Computed values

| Compound | Symmetry | System | Method | Remark | Result |
|---|---|---|---|---|---|
| Si2(CN2)N2 | Aea2 | interstitial Si | r2SCAN with HSE06 band edges | further charges may be stable | (−/2−) double acceptor level above the valence band 4.58 eV; (−/2−) double acceptor level below the conduction band 1.19 eV |
| monoclinic gallia | - | Cl(O) center, lattice site 4i, frac. coords [0.16, 0, 0.61] | HSE06 hybrid DFT | further charges may be stable | (+/0) donor level above the valence band 4.18 eV; donor ionization energy (+/0) 0.03 eV |
| NaBS₂O₈ | P2/c, monoclinic | Si(B) center | r2SCAN with HSE06 band edges | - | (+/−) transition level above the valence band 4.59 eV; (+/−) transition level below the conduction band 3.65 eV |
| Cu₂MoS₄ (copper(I) tetrathiomolybdate) | P4̄2m, tetragonal | F(S) center | r2SCAN+rVV10 with HSE06 band edges | - | (+/0) donor level above the valence band 0.98 eV; donor ionization energy (+/0) 0.85 eV |
| SnHfS₃ | Pnma, orthorhombic | Al(Hf) center | r2SCAN+rVV10 with HSE06 band edges | - | acceptor ionization energy (0/−) 0.02 eV; (0/−) acceptor level below the conduction band 1.65 eV |
| SnZn₂Se₄ | I4̄, tetragonal | V(Se) center | DD-RSH-CAM | - | (2+/+) double donor level above the valence band 0.57 eV; (2+/+) double donor level below the conduction band 1.57 eV; (+/0) donor level above the valence band 0.66 eV; donor ionization energy (+/0) 1.49 eV |
| Ga₂AuCuO₄ | P6̄m2, hexagonal | V(Ga) center | r2SCAN with HSE06 band edges | - | acceptor ionization energy (0/−) 0.06 eV; (0/−) acceptor level below the conduction band 1.43 eV; (−/2−) double acceptor level above the valence band 0.23 eV; (−/2−) double acceptor level below the conduction band 1.26 eV; (2−/3−) triple acceptor level above the valence band 0.60 eV; (2−/3−) triple acceptor level below the conduction band 0.90 eV |
| NaS₂ (sodium tetrasulfide) | I4̄2d, tetragonal | As(S) center, 16e (0.12, 0.65, 0.65) | DD-RSH-CAM | - | (+/0) donor level above the valence band 1.38 eV; donor ionization energy (+/0) 2.72 eV; acceptor ionization energy (0/−) 2.41 eV; (0/−) acceptor level below the conduction band 1.68 eV |
| LaSbS₂Br₂ | P2₁/c, monoclinic | Br(S) center, 4e (0.16, 0.07, 0.81) | r2SCAN+rVV10 with HSE06 band edges | - | (+/0) donor level above the valence band 2.05 eV; donor ionization energy (+/0) 0.94 eV |
| Cd₂HgSe₃ | Cc, monoclinic | Li(Hg) center | DD-RSH-CAM | further charges may be stable | (+/−) transition level above the valence band 0.15 eV; (+/−) transition level below the conduction band 1.12 eV |
| Zn₂HgS₃ | Fdd2, orthorhombic | S(Hg) center | DD-RSH-CAM | - | (2+/+) double donor level above the valence band 0.27 eV; (2+/+) double donor level below the conduction band 2.34 eV; (+/0) donor level above the valence band 0.92 eV; donor ionization energy (+/0) 1.68 eV; (0/2−) transition level above the valence band 2.10 eV; (0/2−) transition level below the conduction band 0.51 eV |
| SnGaBaH | P3m1, trigonal | Dy(Ba) center | r2SCAN with HSE06 band edges | 4f levels left out | (+/0) donor level above the valence band 0.82 eV; donor ionization energy (+/0) 0.00 eV |